Task: estimate the r2SCAN shifted to the HSE06 gap result for rhombohedral Au1 Ba2 O6 Sc1 in No. 166.
Answer: direct absorption onset at α = 1 μm⁻¹ 3.75 eV, calculated excess of the optical onset over the energy gap 0.08 eV, direct absorption onset at α = 10 μm⁻¹ 3.91 eV, direct optical absorption coefficient α at λ = 589 nm 0.00 per μm and maximum theoretical PV efficiency for a 0.5-micrometer-thick absorber (direct absorption only) 0.4 %

Task: estimate the r²SCAN result for tetragonal Ge4 Ni3 Pt1 Sr2 in No. 115.
Answer: PDOS(EF) of strontium 4d orbitals per eV per atom of Sr 0.40, PDOS(EF) of nickel 3d orbitals per eV per atom of Ni 0.59, PDOS(EF) of platinum 5d orbitals per eV per atom of Pt 0.47, PDOS(EF) of germanium 4s orbitals per eV per atom of Ge 0.037 and PDOS(EF) of germanium 4p orbitals per eV per atom of Ge 0.41

Task: estimate the r²SCAN result for tetragonal Bi1 In2 Mg9 in No. 123.
Answer: density of states at the Fermi level 0.38 per eV per atom

Task: estimate the r2SCAN+rVV10 shifted to the HSE06 gap result for Tl2BrCl in Fm-3m.
Answer: direct optical absorption coefficient α at λ = 589 nm 0.00 per μm and maximum theoretical PV efficiency for a 0.5-micrometer-thick absorber (direct absorption only) 11.2 %

Q: What does HSE give for monoclinic Dy1 Er2 N4 Sm1 in No. 10 (remark: 4f levels left out)?
A: The calculated smallest valence-to-conduction band separation at the same k-point is 0.80 eV.

Task: estimate the r²SCAN result for hexagonal Ag2 Al3 Zn1 in No. 194.
Answer: density of states at the Fermi level 0.34 per eV per atom

Q: What does r2SCAN+rVV10 give for monoclinic Ta1 Te6 Ti2 in No. 12?
A: The real permittivity ε′ at 633 nm is 3.7 and the optical dielectric constant (imaginary part, 633 nm) is 6.6.

Task: estimate the r2SCAN+rVV10 result for Tl2Pb3HgCl8 in R3m.
Answer: ΔE_hull 158 meV per atom, cohesive energy (E_coh) 2.95 eV/atom, mass density 4.95 g/cm³ and formation energy with SOC -1.044 eV/atom

Task: estimate the r2SCAN+SOC result for monoclinic Li3 O6 Rh2 Tl1 in No. 12.
Answer: SOC-induced valence-band spin splitting 0.00 meV, spin-splitting parameter α of the valence band 0.00 eV Å, conduction band spin-splitting energy 0.00 meV and spin-splitting parameter α of the conduction band 0.00 eV Å

Q: What does r2SCAN+rVV10 give for monoclinic Br2 Cl1 Cs6 F3 in No. 12?
A: The calculated Eg is 5.04 eV.

Task: estimate the r²SCAN result for monoclinic C3 Ga3 Mn4 Sc2 in No. 15.
Answer: ΔHf -0.41 eV/atom

Task: estimate the r²SCAN result for orthorhombic O9 P2 Zr2 in No. 64.
Answer: average Bader charge of Zr 2.78 e, average Bader charge of P 3.91 e and average Bader charge of O -1.49 e

Task: estimate the r²SCAN result for SrCaAu2 in P4/mmm.
Answer: real permittivity ε′ at 633 nm -4.1 and optical dielectric constant (imaginary part, 633 nm) 4.0

Q: What does r2SCAN+U give for Li7Fe5O12 in C2?
A: The electron effective mass along [010] is 3.4 m_0 and the electron effective mass at 2° from c* is 14 m_0.

Task: estimate the r2SCAN+rVV10 shifted to the HSE06 gap result for triclinic C30H22N2S6 in No. 2.
Answer: calculated excess of the optical onset over the energy gap 0.01 eV, direct absorption onset at α = 10 μm⁻¹ 1.63 eV, direct optical absorption coefficient α at λ = 589 nm 3.9 per μm and maximum theoretical PV efficiency for a 0.5-micrometer-thick absorber (direct absorption only) 14.8 %

Q: What does r²SCAN give for orthorhombic Ge2 La1 Ni1 in No. 65?
A: The PDOS(EF) of lanthanum 5d orbitals per eV per atom of La is 0.44, the PDOS(EF) of lanthanum 4f orbitals per eV per atom of La is 0.078, the PDOS(EF) of nickel 3d orbitals per eV per atom of Ni is 0.66, the PDOS(EF) of germanium 4s orbitals per eV per atom of Ge is 0.047 and the PDOS(EF) of germanium 4p orbitals per eV per atom of Ge is 0.25.

Task: estimate the r²SCAN result for tetragonal Cu1 Pd1 Y2 in No. 123.
Answer: width of the hyperbolic frequency range 0.00 eV and mean imaginary part of the interband dielectric function from 800 to 2500 nm 22

Q: What does r²SCAN give for ScPt in Cmcm?
A: The ρ × λ (worst axis) is 29.1 ×10⁻¹⁶ Ω m².

Task: estimate the r²SCAN result for orthorhombic Ca2 Ge5 Ir3 in No. 72.
Answer: real permittivity ε′ at 633 nm 2.2 and optical dielectric constant (imaginary part, 633 nm) 14

Task: estimate the r²SCAN result for rhombohedral Bi2 Ca1 Hf1 O6 in No. 146.
Answer: r2SCAN gap without SOC 3.60 eV

Q: What does r2SCAN+rVV10 give for monoclinic Ca1 Se3 Si1 in No. 14?
A: The m*_DOS (electrons) is 2.0 m_0, the effective conduction band density of states (300 K) is 7.2e+19 cm⁻³, the E_CB2 − E_CB1 is 0.24 eV, the valence-band hole effective mass is 2.0 m_0, the valence band DOS mass is 2.1 m_0 and the effective density of states at the valence band edge at 300 K is 7.4e+19 cm⁻³.

Q: What does r2SCAN+rVV10 give for monoclinic CsC6HO4Cl2·2H2O in No. 14?
A: The m*_DOS (electrons) is 7.2 m_0, the effective conduction band density of states (300 K) is 4.9e+20 cm⁻³, the E_CB2 − E_CB1 is 0.00 eV, the valence-band hole effective mass is 21 m_0, the valence band DOS mass is 13 m_0 and the effective density of states at the valence band edge at 300 K is 1.1e+21 cm⁻³.

Q: What does r²SCAN give for tetragonal Ba1 Ga1 Y1 in No. 129?
A: The ρ × λ (worst axis) is 201 ×10⁻¹⁶ Ω m².

Q: What does r2SCAN+rVV10 shifted to the HSE06 gap give for ZnInAlTe4 in I-4?
A: The calculated excess of the optical onset over the energy gap is 0.13 eV, the direct absorption onset at α = 10 μm⁻¹ is 2.67 eV, the direct optical absorption coefficient α at λ = 589 nm is 1.6 per μm and the maximum theoretical PV efficiency for a 0.5-micrometer-thick absorber (direct absorption only) is 20.4 %.

Task: estimate the r2SCAN+rVV10 result for Ca2SnSe3 in P-3m1.
Answer: calculated smallest valence-to-conduction band separation at the same k-point 1.61 eV and calculated E_gap with SO coupling 1.55 eV

Task: estimate the r²SCAN result for rhombohedral B6 Hf1 O18 Sr7 in No. 148.
Answer: abs(CQ) for B 2.60 MHz and highest B NQR frequency 1.33 MHz

Q: What does r²SCAN give for orthorhombic Ca2 Ge1 Ni3 Sn1 in No. 51?
A: The ρ × λ (worst axis) is 81.2 ×10⁻¹⁶ Ω m².

Q: What does HSE give for monoclinic Ag1 Sn1 Te3 in No. 12?
A: The calculated E_gap with SO coupling is 0.00 eV.

Task: estimate the r²SCAN result for Cu3ZnW4O16 in P1.
Answer: fractional change in magnetic moment per fractional change in volume 0.13 and bulk modulus (K) 98.0 GPa

Q: What does r2SCAN+rVV10 give for LiCeCl5 in C2/c?
A: The main component Vzz of the EFG tensor at Li is -0.039 ×10²¹ V/m², the asymmetry parameter of the electric field gradient at Li is 0.43, the abs(CQ) for Li is 0.037 MHz, the highest Li NQR frequency is 0.019 MHz, the main component Vzz of the EFG tensor at Ce is 12.0 ×10²¹ V/m² and the asymmetry parameter of the electric field gradient at Ce is 0.32.

Q: What does r²SCAN give for tetragonal Ga3 Os1 in No. 136?
A: The average Bader charge of Os is -1.18 e and the average Bader charge of Ga is 0.39 e.

Task: estimate the r²SCAN result for triclinic Be1 F6 Sn1 Tl2 in No. 1.
Answer: calculated smallest valence-to-conduction band separation at the same k-point 3.54 eV and calculated E_gap with SO coupling 3.27 eV